A neutral Te vacancy (next to 3 Be and 1 Zn) in MgBeZnTe3 in P3m1 (24-atom cell, from the pure elements) was studied in rSCAN (remark: doubtful: it includes the strain energy of another functional's geometry), where its formation energy equals 3.56 eV.

A neutral Cu vacancy in AgCu2Zn3 in P4/mmm (24-atom cell, from the pure elements) was studied in DFT-PBEsol, where its formation energy equals 0.70 eV.

Within r²SCAN+D3(BJ), a neutral Se monovacancy (V_Se) (site 2 of 2) in ordered SnS1.2Se0.8 in P-3m1 (45-atom cell, from the pure elements) is found to have a formation energy of 1.53 eV.

A neutral native Cs interstitial (Cs_i) in Cs2IrPdO6 in P-3m1 (30-atom cell, from the pure elements) was studied in SevenNet-l3i5 (machine-learned potential) (remark: not the ground state), where its formation energy equals -0.87 eV.

Within DFT (LDA), a neutral Ag vacancy in Ag2ZnSiTe4 in I-42m (32-atom cell, from the pure elements) (remark: doubtful: it includes the strain energy of another functional's geometry) is found to have a formation energy of 0.36 eV.

A neutral Pt monovacancy (V_Pt) (site 1 of 4) in Sc2Pt9Zn in P4/mmm (24-atom cell, from the pure elements) was studied in MACE-MPA-0 (machine-learned potential), where its formation energy equals 1.51 eV.

A neutral Ni monovacancy (V_Ni) in strontium nickelate in Pm-3m (40-atom cell, from the pure elements) was studied in DFT-HSE06 (remark: doubtful: it includes the strain energy of another functional's geometry), where its formation energy equals 7.34 eV.

Within DFT-r2SCAN, a neutral Ge monovacancy (V_Ge) (9-fold site) in Hf2TiNi4Ge4 in Immm (33-atom cell, from the pure elements) is found to have a formation energy of 2.42 eV.

A neutral Se-on-Sb antisite defect (Se_Sb) (site 1 of 4) in ordered GeSb2Se0.5Te3.5 in Pm (28-atom cell, from the pure elements) was studied in rVV10, where its formation energy equals 0.91 eV.

Neutral C in an interstitial position (C_i) in Sc2HfN3 in P-3m1 (24-atom cell, from the pure elements) was studied in DFT-r2SCAN, where its formation energy equals 5.09 eV.

Within DFT-r2SCAN, a neutral Sc vacancy in Sc3GaO in P63/mmc (30-atom cell, from the pure elements) is found to have a formation energy of 1.08 eV.

A neutral Mo monovacancy (V_Mo) (site 4 of 4) in TiMo7 in P4/mmm (32-atom cell, Ti-rich) was studied in r²SCAN+D3(BJ)-ATM, where its formation energy equals 3.62 eV.